Simulation summary

At the RPBE level, a (10-10) film of InP (about 10 Å thick, with Sb for the outermost P) shows a calculated Eg of 0.00 eV.